Compound; Space group; Method; Remark; ΔE_mix vs. P-4m2 Sr2Pd4SnGe3 and P-4m2 Sr2Au4SnGe3 [meV/atom]
Au7Ge6PdSn2Sr4; I-42m; DFT-HSE06; doubtful: it includes the strain energy of another functional's geometry; 1.055